Calculated properties

1. C₁₆H₂₈N₆O₁₆U₂ [P1̄]: r2SCAN+rVV10 per-atom electron population of the occupied U(5f) states 2.6, centre of gravity of the occupied U 5f states with respect to the top of the valence band -2.10 eV, per-atom electron population of the occupied C(2p) states 2.7, centre of gravity of the occupied C 2p states with respect to the top of the valence band -4.92 eV, per-atom electron population of the occupied O(2p) states 4.4, centre of gravity of the occupied O 2p states with respect to the top of the valence band -3.43 eV
2. ZnGa2Al [P4/mmm]: r2SCAN meta-GGA per-atom electron population of the occupied Al(3p) states 1.8, normalized first moment of the occupied Al 3p projected density of states about EF -5.14 eV
3. K₂MnSi₄O₁₀ [P1̄]: r2SCAN+U effective density of states for holes at room temperature 5.6e+20 cm⁻³, energy offset ΔE to the next same-spin valence band 0.04 eV, splitting between the highest spin-up and highest spin-down valence states 1.79 eV
4. ThSbSe [P4/nmm]: r2SCAN+rVV10 ε2^inter(3 eV) 11, ε2^inter(5 eV) 13
5. double perovskite Ca₂FeSbO₆: r2SCAN+U zz component of the Sb electric-field-gradient tensor in its principal axis system -1.36 ×10²¹ V/m², asymmetry parameter η of the Sb EFG tensor 0.66, Sb quadrupolar coupling constant CQ (absolute value) 17.8 MHz, highest-frequency Sb NQR line 4.98 MHz
6. HgFeCl₁₄ [C2]: HSE06 hybrid DFT theoretical Eg 1.12 eV
7. Sr₃Au₄Al₇ [C2/m]: r2SCAN meta-GGA R(450 nm) 60 %, R(550 nm) 65 %, R(633 nm) 64 %, R(650 nm) 64 %
8. SrAlGe [P6₃/mmc]: r2SCAN meta-GGA Bader volume averaged over Sr sites 20.5 Å3, Bader volume averaged over Al sites 16.4 Å3, Bader volume averaged over Ge sites 39.5 Å3
9. Li₄RhSbO₆ [C2]: r2SCAN meta-GGA E_form -1.85 eV per atom
10. Ta₂CrFe [Fm3̄m]: r2SCAN meta-GGA fractional change in magnetic moment per fractional change in volume 8.88, B 230 GPa
11. Fe2VSe4 [C2/m]: r2SCAN+rVV10 E_form -0.56 eV per atom
12. La₃Co₂Ga₉ [Immm]: r2SCAN meta-GGA average QTAIM charge of La 1.36 e, average QTAIM charge of Co -0.26 e, average QTAIM charge of Ga -0.39 e
13. Hf₃NiAl₂C [Fd3̄m]: r2SCAN meta-GGA shortest Hf–C bond length 2.27 Å, shortest Ni–Al bond length 2.56 Å
14. LaRhPtIn [P-3m1]: r2SCAN meta-GGA R(450 nm) 51 %, R(550 nm) 50 %, R(633 nm) 53 %, R(650 nm) 53 %
15. TmRhAl [Pnma]: r2SCAN meta-GGA L* 77, CIELAB red-green coordinate a* 3, yellowness (b*) -4, CIELAB chroma C* 5
16. Pb2O3 [Cmcm]: r2SCAN+SOC Eg (r2SCAN+SOC) 1.27 eV